Formula; Symmetry; Theory; Result
WMo2Te6; R3m; r²SCAN with spin-orbit coupling; "split-off energy of the valence edge in r2SCAN 0.157 eV; spin splitting at the valence edge in r2SCAN 0.000 meV; Rashba coefficient of the valence edge in r2SCAN 0.01 eV Å; spin splitting at the conduction edge in r2SCAN 56 meV; valley splitting of the valence edge in r2SCAN 0.000 meV"
Zr6IrPb2; P-62m; r²SCAN; volume 22.6 Å³ per atom
LiAgRa2F6; Fm-3m; r²SCAN; electronic permittivity 2.70
Zr3Te2; I4/mmm; r²SCAN; volume 26.6 Å³ per atom
PdSeS; Pca21; r²SCAN+rVV10; "density 5.87 g/cm³; energy above competing phases 16 meV/atom; cohesive energy 3.72 eV/atom"
PdTe2; P-3m1; r²SCAN, for the best-conducting or the mean polarisation; energy of the lowest plasmon for the best-conducting or the mean polarisation 18.61 eV
CdCl2·2H2O; C2/m; HSE; calculated least direct gap 5.26 eV
GaN4O4F7; P1; r²SCAN+D4; net moment 0.00 μB per atom